gaseous Ta(OH)4, name: tetrahydroxotantalum; ωB97M-V//ωB97X-D3(BJ) (remark: not checked against measurements); vertical ionization potential 6.92 eV; adiabatic ionization energy 5.19 eV; adiabatic electron affinity (AEA) 0.76 eV; anion VDE 1.40 eV
bare TiSi₂ (001) substrate (C54 phase), surface Ti atom (bonded to 8 Si, and to F of the adsorbate; 0.1 Å above the adsorbate-free surface's top heavy atom; one of 3 alike) beside reacted SF6 (split into F3S (on Si) and 3 × F (on Ti)), surface coverage 0.64 nm⁻²; r²SCAN+rVV10 (remark: the thin slab distorts; the surface is metastable, as it has a lower form; other products may be lower); min. Ti-Si bond distance 2.65 Å; largest bond length d(Ti–Si) 2.92 Å; length of the Ti-F bond to the adsorbed species 1.81 Å
gas-phase reaction Hf(CH3)2Cp2 + cyclo[OSiH2OSiH2OSiH2OSiH2] → Hf(OSiH2OSiH2OSiH2OSiH2CH3)(CH3)Cp2, second reactant: a molecular model of a siloxane ring of four Si; surface modeled: silica; ωB97X-D3(BJ); length of the reacting Hf–C bond in the first reactant 2.25 Å; Mayer bond order in reactant 1 of the Hf–C bond involved in the reaction 1.07; Hf Hirshfeld charge (first reactant) 0.53 e; Si–O interatomic distance for the bond undergoing reaction in the second reactant 1.63 Å; MBO of the reacting Si–O bond in reactant 2 1.12; Hirshfeld charge of the reacting Si atom in the second reactant 0.5 e
gaseous Ir(allyl)2⁺, singlet, cation of: bis(allyl)iridium; ωB97X-D3(BJ); zero-point vibrational energy (ZPVE) 3.904 eV